HSE06-D3(BJ)//r2SCAN+rVV10 with a ωB97M-V cluster correction gives the etch step (*CH2)(*O)2SiF + HF(g) + NH3(g) → (*CH2)(*O)SiF2 + *OH + NH3(g) (HF breaking the Si-O back bond, with NH3 as the proton's relay; CH2 in place of one of the site's O neighbours) on α-cristobalite SiO2(101) slab terminated by 4.9 single Si–OH groups per nm² of surface (1.63 nm² cell) (remark: r2SCAN+rVV10 missed its lab check on barriers; a higher saddle may lie on the way; a proton is already shared or passed in the adsorbed state) an activation barrier (from the adsorbed state) of 1.41 eV.
rev-vdW-DF2//r2SCAN+rVV10 predicts that the etch step (*N)2(*NH)Si(OH) + H2O(g) → (*N)(*NH)Si(OH)2 + *NH (H2O breaking the Si-N back bond (to *N), with a neighbouring group of the surface as the proton's relay) on amorphous Si3N4 with 4.3 NH2 and 4.3 NH per nm² (at the Si that starts bonded to O at 1.64, N at 1.71, N at 1.79 and N at 1.86 Å, whose 1.86 Å bond breaks, 1.16 nm² cell) (remark: r2SCAN+rVV10 missed its lab check on barriers; a higher saddle may lie on the way; a lower path may exist; its edge-sharing tetrahedra may be unusually reactive; one patch of a glass that a learned potential made; one site of one small amorphous model; the surface is metastable, as it has a lower form) has an activation barrier (from the adsorbed state) of 1.56 eV, a transition-state energy (relative to the separated reactants) of 0.91 eV and a reverse barrier of 2.54 eV.
r2SCAN+rVV10 gives the etch step (*Ge)SiH(OH)2 + HCl(g) → *GeH + SiHCl(OH)2(g) (HCl breaking the last Si-Ge back bond) on slab of Ge(111) whose top-layer atoms are each capped with one H (1.25 nm² cell) (remark: this method missed its lab check on barriers) an activation barrier (from the adsorbed state) of 1.15 eV, a transition-state energy (relative to the separated reactants) of 0.81 eV and a reverse barrier (from the adsorbed products) of 1.76 eV.
RPBE//r2SCAN+rVV10 predicts that the etch step (*Si)2SiCl2 → the surface without it + SiCl2(g) (SiCl2 leaving; once the site has reacted with 1 Cl2) on Si(111) whose top-layer Si atoms each carry one Cl (1.15 nm² cell) (remark: r2SCAN+rVV10 missed its lab check on barriers; a structure isn't fully relaxed; an adsorbed atom starts beneath the surface; includes the strain of a crowded layer; its electronic state is in doubt) has an activation barrier of 0.52 eV.